Compound	Space group	System	Method	Remark	γ_surf [J m⁻²]
IrAu2Zn5	I4/mmm	(100) surface, 4.0 Å film	SOGGA	doubtful: it includes the strain energy of another functional's geometry	1.31